DFT results

When the (0001) face of hexagonal Mn3Ga (sites: 1) is calculated with RPA, on RPBE's structures, the adsorption energy ΔE_ads of N at the random-phase approximation (RPA) level is -0.04 eV, the adsorption energy ΔE_ads of O at the random-phase approximation (RPA) level is -0.91 eV and the RPA adsorption energy difference ΔE_N* − ΔE_O* is 0.87 eV.